First-principles data

compound & symmetry & case & functional & result \\
\hline
Ca2La3N4 & C2/m & wavelength: 633, thickness: 10 & r2SCAN & contrast of the reflectance between polarisations at 633 nm 11 points \\
Ca3Sb2O & Cmcm & - & r2SCAN+rVV10 & contrast of the reflectance between polarisations at 633 nm 83 points; mean ε2 of the transitions between bands from 800 to 2500 nm 1.4; mean absorption of a small sphere in water from 700 to 1350 nm 12.2 μm² per μm³; mean absorption of a small sphere in water from 400 to 700 nm 22.6 μm² per μm³ \\
Ca4LaTe5 & I4/mmm, #139 & - & r2SCAN & contrast of the reflectance between polarisations at 633 nm 3 points; mean ε2 of the transitions between bands from 800 to 2500 nm 3.1; mean absorption of a small sphere in water from 700 to 1350 nm 5.4 μm² per μm³; mean absorption of a small sphere in water from 400 to 700 nm 2.1 μm² per μm³ \\
Sr3Ta4O12 & Im-3m, #229 & - & r2SCAN & contrast of the reflectance between polarisations at 633 nm 0 points; redness a* less yellowness b* 55.9 \\
RuO2 & P42/mnm & - & r2SCAN & contrast of the reflectance between polarisations at 633 nm 3 points \\
La5SiTe4 & I4/m, #87 & - & r2SCAN & contrast of the reflectance between polarisations at 633 nm 2 points; mean ε2 of the transitions between bands from 800 to 2500 nm 2.9; mean absorption of a small sphere in water from 700 to 1350 nm 16.1 μm² per μm³; mean absorption of a small sphere in water from 400 to 700 nm 13.9 μm² per μm³ \\
Ba3O & P6_3/mcm, #193 & - & r2SCAN & contrast of the reflectance between polarisations at 633 nm 6 points; mean ε2 of the transitions between bands from 800 to 2500 nm 10.3; mean absorption of a small sphere in water from 700 to 1350 nm 15.3 μm² per μm³; mean absorption of a small sphere in water from 400 to 700 nm 35.3 μm² per μm³ \\
Sc2AsSe & I41/amd & - & r2SCAN & contrast of the reflectance between polarisations at 633 nm 2 points; redness a* less yellowness b* 3.8 \\
3R-TaS2 & - & - & r2SCAN & contrast of the reflectance between polarisations at 633 nm 7 points \\
ScHf2N3 & C2/m, #12 & - & r2SCAN & contrast of the reflectance between polarisations at 633 nm 1 points; redness a* less yellowness b* -43.9 \\
Cs12Rb3Au4 & Im-3m & - & r2SCAN & contrast of the reflectance between polarisations at 633 nm 0 points; redness a* less yellowness b* -1.0 \\
Pr4AsSe3 & I4/mmm, #139 & - & r2SCAN+rVV10 & contrast of the reflectance between polarisations at 633 nm 6 points; redness a* less yellowness b* 40.8 \\
Sr4Nb3O10 & Pbca, #61 & wavelength: 633, thickness: 10 & r2SCAN & contrast of the reflectance between polarisations at 633 nm 25 points; mean absorption of a small sphere in water from 400 to 700 nm 5.6 μm² per μm³; mean absorption of a small sphere in water from 700 to 1350 nm 49.2 μm² per μm³; mean ε2 of the transitions between bands from 800 to 2500 nm 9.6 \\
cubic BaFeO3 & Pm-3m & - & r2SCAN & contrast of the reflectance between polarisations at 633 nm 0 points; mean ε2 of the transitions between bands from 800 to 2500 nm 6.7; mean absorption of a small sphere in water from 700 to 1350 nm 9.9 μm² per μm³; mean absorption of a small sphere in water from 400 to 700 nm 30.6 μm² per μm³ \\
NaSrB12 & Fm-3m, #225 & - & r2SCAN & contrast of the reflectance between polarisations at 633 nm 0 points; mean ε2 of the transitions between bands from 800 to 2500 nm 5.3; mean absorption of a small sphere in water from 700 to 1350 nm 29.5 μm² per μm³; mean absorption of a small sphere in water from 400 to 700 nm 2.5 μm² per μm³ \\